DFT results

Cr₈Ir [I4/mmm], uniaxial strain ∥ [001]: +3%, transverse dimensions constant / AM05 / average DOS within approximately ±0.2 eV of the Fermi level 1.108 states/eV per atom
AgHgAl₂O₄ [P6̄m2] / LDA / average DOS within approximately ±0.2 eV of the Fermi level 0.416 states/eV per atom
LuNiC₂ [P4/nmm] / GGA-PBEsol / average DOS within approximately ±0.2 eV of the Fermi level 0.418 states/eV per atom / shear modulus (VRH average) 106.4 GPa / isotropic Young's modulus in the Voigt–Reuss–Hill (VRH) scheme 270.2 GPa / single-crystal elastic constant C11 317.4 GPa / single-crystal elastic constant C12 150.6 GPa / single-crystal elastic constant C13 105.1 GPa
V₂Pt₃ [Immm], at 3 GPa / SCAN / average DOS within approximately ±0.2 eV of the Fermi level 0.763 states/eV per atom
Ni₂CuSn [Ama2], at 4 GPa / HSE06 / average DOS within approximately ±0.2 eV of the Fermi level 0.363 states/eV per atom
CoIn₆ [P4/mmm], uniaxial strain ∥ [100]: +2%, transverse dimensions constant / r²SCAN / average DOS within approximately ±0.2 eV of the Fermi level 0.606 states/eV per atom / ΔE vs. the undeformed cell 2.804 meV/atom / axial stress under uniaxial loading (tensile positive) 1.800 GPa
BaSrCeFeO₆ [F4̄3m] / GGA-PBEsol / average DOS within approximately ±0.2 eV of the Fermi level 0.483 states/eV per atom / spin polarisation in the vicinity of the Fermi level -100 % / maximum site-projected spin moment 1.737 μB
Co4AgCu [Amm2] / GGA-PBEsol / average DOS within approximately ±0.2 eV of the Fermi level 0.993 states/eV per atom / spin polarisation in the vicinity of the Fermi level -68.42 % / shear modulus (VRH average) 64.46 GPa / isotropic Young's modulus in the Voigt–Reuss–Hill (VRH) scheme 173.7 GPa / maximum site-projected spin moment 1.724 μB / Poisson's ratio (Voigt–Reuss–Hill average) 0.347
CoAg₂ [I4/mmm] / WC / average DOS within approximately ±0.2 eV of the Fermi level 1.031 states/eV per atom / average electron speed at the Fermi level 3.020 10⁵ m/s / spin polarisation in the vicinity of the Fermi level -75.29 % / maximum site-projected spin moment 1.833 μB
CsTaF₃ [P6₃/mmc] / mBEEF (remark: doubtful: differences from other cells or methods may come from unequal k-meshes, smearings or other settings) / average DOS within approximately ±0.2 eV of the Fermi level 0.058 states/eV per atom
1T-niobium disulphide, at 0.5 GPa / HSE06+D3(BJ) / average DOS within approximately ±0.2 eV of the Fermi level 0.423 states/eV per atom / average electron speed at the Fermi level 6.037 10⁵ m/s
V₂Mo₃ [R3̄m] / HSE03 / average DOS within approximately ±0.2 eV of the Fermi level 0.510 states/eV per atom
La₅SbBi₄ [I4/m] / GGA-PBEsol / average DOS within approximately ±0.2 eV of the Fermi level 0.148 states/eV per atom
SrZrFe₄Ge₄ [C2/m], ferromagnetic / LDA / average DOS within approximately ±0.2 eV of the Fermi level 0.723 states/eV per atom / spin polarisation in the vicinity of the Fermi level -4.66 % / maximum site-projected spin moment 1.757 μB
Li₆Cu₂In [Immm], at the lattice parameters of Cu₂Au₆In / HSE06 / average DOS within approximately ±0.2 eV of the Fermi level 0.355 states/eV per atom
PtCuNi [P3m1] / N12 / average DOS within approximately ±0.2 eV of the Fermi level 1.155 states/eV per atom / spin polarisation in the vicinity of the Fermi level -34.40 % / maximum site-projected spin moment 0.560 μB
FeNiGa2 [P4/mmm] / PBEsol+SOC / average DOS within approximately ±0.2 eV of the Fermi level 0.523 states/eV per atom
Nb2NiSb [P21/m], on the lattice of Nb2NiAs / HISS / average DOS within approximately ±0.2 eV of the Fermi level 0.406 states/eV per atom
Mn₄GaC₂As [P6̄m2], at 4.5 GPa / r²SCAN / average DOS within approximately ±0.2 eV of the Fermi level 0.423 states/eV per atom / spin polarisation in the vicinity of the Fermi level -27.66 % / maximum site-projected spin moment 2.494 μB
Si4Se5S [C2/m] / MS-B86bl / average DOS within approximately ±0.2 eV of the Fermi level 0.237 states/eV per atom
WMoP₂As₂ [Cm] / GGA-PBEsol / average DOS within approximately ±0.2 eV of the Fermi level 0.177 states/eV per atom
BaZrPd₂Sb₂ [P3̄m1] / HSE06 / average DOS within approximately ±0.2 eV of the Fermi level 0.286 states/eV per atom
Hf₄WN₄ [I4/m] / LDA / average DOS within approximately ±0.2 eV of the Fermi level 0.188 states/eV per atom
Ba₄Pt [Pm3̄m], (001) biaxial strain, ε = +1.5% / optB88-vdW / average DOS within approximately ±0.2 eV of the Fermi level 0.788 states/eV per atom
CaCo₂Ge₂ [I4/mmm], at the lattice parameters of CaCo₂Sn₂ / GGA-PBEsol (remark: doubtful: a control may not isolate what it is meant to, or may not be quite as described) / average DOS within approximately ±0.2 eV of the Fermi level 0.738 states/eV per atom
Pd₂Pb [P6₃/mmc], (0001) biaxial strain, ε = +2% / r²SCAN (remark: doubtful: the average over energy may be far from the value at the Fermi level itself, and can even change the other way) / average DOS within approximately ±0.2 eV of the Fermi level 0.478 states/eV per atom
VRh₂ [I4/mmm], at the lattice parameters of CrRh₂ / r²SCAN+rVV10 / average DOS within approximately ±0.2 eV of the Fermi level 1.028 states/eV per atom / average electron speed at the Fermi level 4.379 10⁵ m/s
SnGeSi₄C₄ [Cm], at 6 GPa / r²SCAN / average DOS within approximately ±0.2 eV of the Fermi level 0.077 states/eV per atom
Rb2WClI2Br3 [Fmm2], -0.5% uniaxial strain along [100] / GGA-PBEsol / average DOS within approximately ±0.2 eV of the Fermi level 1.098 states/eV per atom / ΔE vs. the undeformed cell 0.016 meV/atom / axial stress under uniaxial loading (tensile positive) -0.063 GPa
CuHgF₅ [C2/m] / MS1 / average DOS within approximately ±0.2 eV of the Fermi level 0.205 states/eV per atom / spin polarisation in the vicinity of the Fermi level 34.14 % / maximum site-projected spin moment 1.123 μB
MnFe3PtNi [Pmm2] / HSE06 / average DOS within approximately ±0.2 eV of the Fermi level 0.291 states/eV per atom / spin polarisation in the vicinity of the Fermi level -32.90 % / maximum site-projected spin moment 3.702 μB
BiTe₂ [C2/m] / r²SCAN+rVV10 / average DOS within approximately ±0.2 eV of the Fermi level 0.112 states/eV per atom